Ge(100)-p(2×2) (clean, buckled dimers), C atom (bonded to 3 H and C; 3.1 Å above the adsorbate-free surface's top heavy atom) of intact adsorbed AlEt3, 0.78 nm⁻² coverage
functional: HSE06 ΔSCF on r²SCAN+rVV10 geometries
remark: not checked against measurements; at best metastable, as a reacted form is lower
C 1s core-level shift with respect to C bound to 3 H and one C in gas-phase triethylaluminum: -1.54 eV

4H-SiC with SiO2 films on its polar faces, C atom (bonded to 3 Si at 1.79 to 1.80 Å; 2.0 Å from the defect's centre; 5.9 Å into the 4H-SiC from the interface at the C face (000-1) of 4H-SiC) at a Si vacancy (charge -2; spin moment 2 μB; 3.8 Å into the 4H-SiC from the interface at the C face (000-1) of 4H-SiC) in a stack
functional: r²SCAN ΔSCF on HSE06 geometries
remark: atoms' shifts narrowly missed their lab check; one small model of the interface; the mean of any spin-split line
ΔEB(C 1s) relative to the mean EB inside the 4H-SiC without the defect: -2.56 eV

hydroxylated m-HfO2(001) slab with 7.6 bridge-bonded OH per nm² of surface, C atom (in C8H25HfN4; bonded to 3 H and N; C-N 1.47 Å; one of 2 alike) of reacted Hf(NMe2)4 (turned into C8H25HfN4 (with H from the slab, on Hf and O)), 0.95 nm⁻² coverage
functional: r²SCAN ΔSCF on r²SCAN+rVV10 geometries
remark: not checked against measurements; other products may be lower
core-level C 1s binding-energy shift relative to C bonded to 3 H and N in gaseous Hf(NMe2)4, a mean over 8 such atoms: -0.91 eV
initial-state part of the C 1s shift relative to C bonded to 3 H and N in gaseous Hf(NMe2)4, a mean over 8 such atoms: 0.35 eV
relaxation part of the C 1s core-level binding-energy shift relative to C with 3 H and N neighbors in isolated gas-phase tetrakis(dimethylamino)hafnium, averaged over 8 such atoms: -1.26 eV

bare (10-10) face of AlN, C atom (in C2H6N; bonded to 3 H and N; C-N 1.42 Å) of reacted HfCp(NMe2)3 (split into C9H17HfN2 (on Al and N) and C2H6N (on Al)), 0.59 nm⁻² coverage
functional: HSE06 ΔSCF on r²SCAN+rVV10 geometries
remark: not checked against measurements; other products may be lower
ΔEB(C 1s) relative to C bound to one N and 3 H in gaseous (C5H5)Hf[N(CH3)2]3: -0.27 eV

NH2- and NH-covered beta-phase Si3N4(0001) (6.0 and 6.0 per nm², respectively), C atom (in a molecule with no bond to the surface; bonded to 2 H, O and C; one of 3 alike) of intact adsorbed (3-aminopropyl)triethoxysilane, 0.67 nm⁻² coverage
functional: HSE06 ΔSCF on r²SCAN+rVV10 geometries
remark: not checked against measurements
core-level C 1s binding-energy shift (relative to C bonded to 2 H, O and C in gaseous APTES): -0.78 eV

hydroxylated α-Al2O3 (0001) facet with bridge-bonded OH at a surface concentration of 15.3/nm², C atom (in a molecule with no bond to the surface; bonded to H, 2 C and Ru; C-C 1.41 to 1.42 Å, C-Ru 2.21 Å; one of 6 alike) of intact adsorbed (benzene)(1,3-cyclohexadiene)ruthenium, 0.73 nm⁻² coverage
functional: r²SCAN ΔSCF on r²SCAN+rVV10 geometries
remark: not checked against measurements
core-level C 1s binding-energy shift (relative to C bonded to H, 2 C and Ru in gaseous Ru(C6H6)(chd), a mean over 6 such atoms): -0.91 eV
initial-state part of the C 1s shift (relative to C bonded to H, 2 C and Ru in gaseous Ru(C6H6)(chd), a mean over 6 such atoms): -0.30 eV
final-state (screening) part of the C 1s shift (relative to C bonded to H, 2 C and Ru in gaseous Ru(C6H6)(chd), a mean over 6 such atoms): -0.61 eV

clean (111) surface of copper, C atom (in C6H18N3Ti; bonded to 3 H and N; one of 6 alike) of the adsorbed product of the step Ti(NMe2)4 → Ti(NMe2)3* + NMe2*, 1.14 nm⁻² coverage
functional: RPBE ΔSCF on r²SCAN+rVV10 geometries
remark: not checked against measurements; the product may have lower forms
core-level C 1s binding-energy shift (relative to C bonded to 3 H and N in gaseous Ti(NMe2)4, a mean over 8 such atoms, after adding the adsorbate-free surface's work function): -0.61 eV

bare (100) face of MgO, C atom (bonded to 3 H and C; one of 3 alike) of intact adsorbed GaEt3, 0.71 nm⁻² coverage
functional: HSE06 ΔSCF on r²SCAN+rVV10 geometries
remark: not checked against measurements
C 1s binding energy shift relative to C bonded to 3 H and C in gas-phase GaEt3: -1.24 eV

clean (0001) surface of cobalt, C atom (bonded to 2 O and C, and to Co of the surface) of intact adsorbed CF3COOH, 1.19 nm⁻² coverage
functional: r²SCAN ΔSCF on r²SCAN+rVV10 geometries
remark: not checked against measurements
vacuum-referenced C 1s binding-energy shift (work function of the adsorbate-free surface added) vs. gas-phase CF3COOH (C bonded to 2 O and C): -5.05 eV
initial-state part of the C 1s XPS chemical shift relative to carbon with 2 O and one C as bonded neighbors in CF3COOH vapor (work function of the surface before adsorption added): -0.67 eV
final-state part of ΔBE(C 1s) vs. C bonded to 2 O and C in CF3COOH(g) (work function Φ of the adsorbate-free surface added): -4.38 eV

bare (111) face of Cu2O, C atom (in C13H17HfO; bonded to 3 H and C; one of 2 alike) of reacted Hf(MeCp)2Me(OMe) (split into C13H17HfO (on O) and CH3 (on Cu)), 0.81 nm⁻² coverage
functional: HSE06 ΔSCF on r²SCAN+rVV10 geometries
remark: not checked against measurements; another termination may be more stable; the surface is metastable, as it has a lower form; includes a rearrangement of the slab; other products may be lower
core-level C 1s binding-energy shift (relative to C bonded to 3 H and C in gaseous Hf(MeCp)2Me(OMe)): -0.28 eV

Si0.5Ge0.5(100)-p(2×2) (clean, asymmetric-dimer model), C atom (bonded to O and 2 C, and to Ge of the surface) of intact adsorbed acetylacetone (enol), 0.82 nm⁻² coverage
functional: HSE06 ΔSCF on r²SCAN+rVV10 geometries
remark: not checked against measurements; one random arrangement of the alloy
EB(C 1s) − EB(C 1s of Hacac gas, site bonded to O and 2 C with heavy atoms at 1.25, 1.43 and 1.50 Å): -2.56 eV

bare (100) face of TiN, C atom (in CH3; bonded to 3 H, and to Ti of the surface) of the adsorbed product of the step AlMe2(OiPr) → AlMe(OiPr)* + Me*, 0.86 nm⁻² coverage
functional: r²SCAN ΔSCF on r²SCAN+rVV10 geometries
remark: not checked against measurements; the program warned about the relaxation's electronic state; the product may have lower forms; the hole is probably overscreened in this small cell
C 1s CLS (reference: C bonded to 3 H and Al in gas-phase Al(CH3)2(OiPr), work function φ of the adsorbate-free surface added): -3.65 eV
final-state (screening) part of the C 1s shift (relative to C bonded to 3 H and Al in gaseous AlMe2(OiPr), after adding the adsorbate-free surface's work function): -2.53 eV

clean m-ZrO2(-111), C atom (bonded to 2 O, and to O and Zr of the surface) of intact adsorbed CO2, 0.75 nm⁻² coverage
functional: r²SCAN ΔSCF on r²SCAN+rVV10 geometries
remark: not checked against measurements; less sure, as electrons probably drifted into a level that the hole pulls down
XPS chemical shift of C 1s vs. C bonded to 2 O in CO2(g): -3.08 eV
final-state effect on the C 1s core-electron binding energy shift from C bonded to 2 O in gaseous CO2: -2.99 eV

CuAu-type In0.5Ga0.5As, Te_As-C_As, In and Ga in alternate (001) planes (the real alloy is mostly random), charge 0, atom: C with 2 Ga at 2.00 to 2.03 Å and 2 In at 2.26 Å, part of the defect
functional: r²SCAN ΔSCF
remark: such values missed their lab check; one k-point can split like atoms by about 0.3 eV
C 1s core-level shift with respect to C_As in the -1 charge state: 0.24 eV
initial-state contribution to the C 1s core-level shift relative to substitutional C on the As site in charge state -1: 0.23 eV
final-state screening term in ΔEB(C 1s) relative to C_As(q = -1): 0.01 eV

clean (110) surface of tungsten, C atom (bonded to 3 H and C; one of 3 alike) of intact adsorbed (2,4-dimethylpentadienyl)(ethylcyclopentadienyl)ruthenium, 0.88 nm⁻² coverage
functional: RPBE ΔSCF on r²SCAN+rVV10 geometries
remark: not checked against measurements; partly dissociated, with a bond stretched by over 18%
core-level C 1s binding-energy shift (relative to C bonded to 3 H and C in gaseous Ru(EtCp)(dmpd), C-C 1.50 Å, after adding the adsorbate-free surface's work function): -0.51 eV

(2×2)-O_hcp/Ru(0001) at θ_O = 0.25, C atom (in C12H9Co2O6; bonded to O and Co, and to Ru of the surface) of reacted dicobalt hexacarbonyl tert-butylacetylene (split into C12H9Co2O6 (on O and Ru) and H (on Ru)), 0.57 nm⁻² coverage
functional: PBEsol ΔSCF on r²SCAN+rVV10 geometries
remark: not checked against measurements; other products may be lower
core-level C 1s binding-energy shift (relative to C bonded to O and Co in gaseous CCTBA, a mean over 6 such atoms, after adding the adsorbate-free surface's work function): -2.26 eV

α-cristobalite SiO2(101) slab with single (Q3) silanols at a coverage of 4.9 nm⁻², C atom (in C13H17HfO4; bonded to H, 2 C and Hf; C-C 1.41 to 1.42 Å, C-Hf 2.53 Å; one of 4 alike) of the adsorbed product of the step O-Hf(MeCp)2(OMe)* + O3 → O-Hf(MeCp)(OMe)(MeCpO3)* (earlier: Hf(MeCp)2Me(OMe) binds at O-H and loses Me as CH4), 0.61 nm⁻² coverage
functional: r²SCAN ΔSCF on r²SCAN+rVV10 geometries
remark: not checked against measurements; the product may have lower forms
core-level C 1s binding-energy shift (relative to C bonded to H, 2 C and Hf in gaseous Hf(MeCp)2Me(OMe), a mean over 4 such atoms): 0.53 eV
initial-state part of the C 1s shift (relative to C bonded to H, 2 C and Hf in gaseous Hf(MeCp)2Me(OMe), a mean over 4 such atoms): 1.03 eV
final-state (screening) part of the C 1s shift (relative to C bonded to H, 2 C and Hf in gaseous Hf(MeCp)2Me(OMe), a mean over 4 such atoms): -0.50 eV

hydroxylated wurtzite-phase ZnO(10-10) carrying 3.0 terminal and 3.0 bridging OH with 3.0 co-adsorbed H2O per nm², C atom (in C2H6Al; bonded to 3 H and Al; one of 2 alike) of the adsorbed product of the step O-H* + AlMe3 → O-AlMe2* + CH4, 0.75 nm⁻² coverage
functional: HSE06 ΔSCF on r²SCAN+rVV10 geometries
remark: not checked against measurements; the product may have lower forms
C 1s CLS (reference: C bonded to 3 H and Al in TMAl gas): -1.53 eV

Ir(111) with one fcc-bound O atom per four top-layer Ir atoms (2×2 periodicity), C atom (in CO; bonded to O, and to O of the surface) of reacted dicobalt hexacarbonyl tert-butylacetylene (split into C10H10Co2O4 (on Ir), CO (on Ir and O) and CO2 (with O from the slab, with no bond to the surface)), 0.98 nm⁻² coverage
functional: r²SCAN ΔSCF on r²SCAN+rVV10 geometries
remark: not checked against measurements; other products may be lower
core-level C 1s binding-energy shift (relative to C bonded to O and Co in gaseous CCTBA, a mean over 6 such atoms, after adding the adsorbate-free surface's work function): 1.50 eV
initial-state part of the C 1s shift (relative to C bonded to O and Co in gaseous CCTBA, a mean over 6 such atoms, after adding the adsorbate-free surface's work function): 1.51 eV
final-state (screening) part of the C 1s shift (relative to C bonded to O and Co in gaseous CCTBA, a mean over 6 such atoms, after adding the adsorbate-free surface's work function): -0.01 eV

(2×1)-reconstructed Si(100) surface with each dimer atom capped by one H, C atom (in C7H9Mn; bonded to 2 H and 2 C) of the adsorbed product of the step Si-H* + Mn(EtCp)2 → Si-Mn(EtCp)* + EtCpH, 0.85 nm⁻² coverage
functional: PBEsol ΔSCF on r²SCAN+rVV10 geometries
remark: not checked against measurements; the free molecule's spin state is unsure; the product may have lower forms
XPS chemical shift of C 1s vs. C bonded to 4 H in CH4(g): -0.82 eV

clean (110) surface of molybdenum, C atom (bonded to H, 2 C and Ru, and to Mo of the surface; C-C 1.43 to 1.50 Å, C-Ru 2.25 Å, C-surface Mo 2.55 Å) of intact adsorbed (benzene)(1,3-cyclohexadiene)ruthenium, 0.89 nm⁻² coverage
functional: r²SCAN ΔSCF on r²SCAN+rVV10 geometries
remark: not checked against measurements; partly dissociated, with a bond stretched by over 18%
core-level C 1s binding-energy shift (relative to C bonded to H, 2 C and Ru in gaseous Ru(C6H6)(chd), a mean over 6 such atoms, after adding the adsorbate-free surface's work function): -1.30 eV
initial-state part of the C 1s shift (relative to C bonded to H, 2 C and Ru in gaseous Ru(C6H6)(chd), a mean over 6 such atoms, after adding the adsorbate-free surface's work function): 1.05 eV
final-state (screening) part of the C 1s shift (relative to C bonded to H, 2 C and Ru in gaseous Ru(C6H6)(chd), a mean over 6 such atoms, after adding the adsorbate-free surface's work function): -2.35 eV

bare SnO2 rutile (110) surface, C atom (in C5H7O2; bonded to O and 2 C; one of 2 alike) of reacted acetylacetone (enol) (split into C5H7O2 (on Sn) and H (on O)), 0.78 nm⁻² coverage
functional: PBEsol ΔSCF on r²SCAN+rVV10 geometries
remark: not checked against measurements; other products may be lower; less sure, as electrons probably drifted into a level that the hole pulls down
core-level C 1s binding-energy shift relative to C bonded to O and 2 C in gaseous Hacac, C-O 1.25 Å, C-C 1.43 to 1.50 Å: -0.14 eV

bare (110) face of GaAs, C atom (bonded to 3 H and N; one of 4 alike) of intact adsorbed SiMe2(NMe2)2, 0.74 nm⁻² coverage
functional: r²SCAN ΔSCF on r²SCAN+rVV10 geometries
remark: not checked against measurements
ΔBE(C 1s) relative to C bonded to 3 H and 1 N in Me2Si(NMe2)2(g): -0.08 eV
C 1s BE shift (initial-state only, vs. C bound to 3 H and N in (Me2N)2SiMe2 gas): 1.14 eV
C 1s final-state shift referenced to C bonded to 3 H and N in the free Me2Si(NMe2)2 molecule: -1.22 eV

bare Al(111), C atom (bonded to 2 H, N and C; one of 4 alike) of intact adsorbed Hf(NEtMe)4, coverage 0.69 per nm²
functional: r²SCAN ΔSCF on r²SCAN+rVV10 geometries
remark: not checked against measurements
core-level C 1s binding-energy shift (relative to C bonded to 2 H, N and C in gaseous Hf(NEtMe)4, after adding the adsorbate-free surface's work function): -0.69 eV
initial-state part of the C 1s shift (relative to C bonded to 2 H, N and C in gaseous Hf(NEtMe)4, after adding the adsorbate-free surface's work function): 1.18 eV
final-state (screening) part of the C 1s shift (relative to C bonded to 2 H, N and C in gaseous Hf(NEtMe)4, after adding the adsorbate-free surface's work function): -1.87 eV

BN (F-43m, cubic), Si_B-C_N, charge 0, atom: C with 3 B at 1.55 Å and 1 Si at 1.69 Å, part of the defect
functional: HSE06 ΔSCF on r²SCAN geometries
remark: such values missed their lab check
C 1s core-level shift with respect to C_N in the -1 charge state: 1.14 eV

clean C54-TiSi2(001), C atom (bonded to 3 H and C; one of 6 alike) of intact adsorbed Ti(OiPr)4, 0.64 nm⁻² coverage
functional: r²SCAN ΔSCF on r²SCAN+rVV10 geometries
remark: not checked against measurements; the thin slab distorts; the surface is metastable, as it has a lower form; the hole is probably overscreened in this small cell; a charge-transfer final state, so the main line may lie higher
core-level C 1s binding-energy shift (relative to C bonded to 3 H and C in gaseous Ti(OiPr)4, after adding the adsorbate-free surface's work function): -1.06 eV
final-state (screening) part of the C 1s shift (relative to C bonded to 3 H and C in gaseous Ti(OiPr)4, after adding the adsorbate-free surface's work function): -1.44 eV

bare (110) face of RuAl, C atom (bonded to 3 H and N, and to Ru of the surface; one of 4 alike) of intact adsorbed Ta(NMe2)5, 1.00 nm⁻² coverage
functional: PBEsol ΔSCF on r²SCAN+rVV10 geometries
remark: not checked against measurements; at best metastable, as a reacted form is lower
C 1s XPS chemical shift vs. C bonded to 3 H and N in gas-phase Ta[N(CH3)2]5 (adsorbate-free surface work function added): -0.78 eV

bare (11-20) face of 4H-SiC, C atom (bonded to 3 H and Si; one of 3 alike) of intact adsorbed SiMe3(NMe2), 0.93 nm⁻² coverage
functional: HSE06 ΔSCF on r²SCAN+rVV10 geometries
remark: not checked against measurements; at best metastable, as a reacted form is lower
C 1s CLS (reference: C bonded to 3 H and 1 Si in gaseous TMSDMA): 0.26 eV

bare cubic TaN(100), distorted, C atom (bonded to F and 2 C) of intact adsorbed hexafluorobutadiene, coverage 0.65 per nm²
functional: r²SCAN ΔSCF on r²SCAN+rVV10 geometries
remark: not checked against measurements; the thin slab distorts; the surface is metastable, as it has a lower form; the slab is probably too thin, so it may be 0.4 eV off; at best metastable, as a reacted form is lower
core-level C 1s binding-energy shift (relative to C bonded to 2 C and F in gaseous C4F6, after adding the adsorbate-free surface's work function): -4.02 eV
initial-state part of the C 1s shift (relative to C bonded to 2 C and F in gaseous C4F6, after adding the adsorbate-free surface's work function): -0.35 eV
final-state (screening) part of the C 1s shift (relative to C bonded to 2 C and F in gaseous C4F6, after adding the adsorbate-free surface's work function): -3.67 eV

clean (110) surface of tantalum, C atom (in CH3; bonded to 3 H, and to 3 Ta of the surface; one of 2 alike) of reacted InMe3 (split into CH3In (on Ta) and 2 × CH3 (on Ta)), 0.81 nm⁻² coverage
functional: RPBE ΔSCF on r²SCAN+rVV10 geometries
remark: not checked against measurements; other products may be lower
ΔBE(C 1s) vs. C bonded to 3 H and In in InMe3(g) (adsorbate-free surface work function added): -0.47 eV

OH-terminated β-Ga2O3(010) with 5.8 terminal and 5.8 bridging hydroxyls per nm², C atom (in CHO2; bonded to H and 2 O) of reacted HCOOH (split into CHO2 (on Ga) and H (on O)), 0.73 nm⁻² coverage
functional: r²SCAN ΔSCF on r²SCAN+rVV10 geometries
remark: not checked against measurements; other products may be lower; less sure, as electrons probably drifted into a level that the hole pulls down
C 1s binding energy shift vs. gaseous HCOOH (reference C bonded to H and 2 O): -1.95 eV
final-state part of the C 1s XPS binding-energy shift relative to C bonded to H and 2 O in isolated HCOOH: -1.86 eV

bare anatase TiO2(101), C atom (bonded to 3 H and C; one of 3 alike) of intact adsorbed GaEt3, coverage 0.86 per nm²
functional: HSE06 ΔSCF on r²SCAN+rVV10 geometries
remark: not checked against measurements
C 1s binding energy shift relative to C bonded to 3 H and C in gas-phase GaEt3: -0.77 eV